PBEsol run on Pb3SSeTe (P3m1, #156) finished: energy of formation = -0.48 eV/atom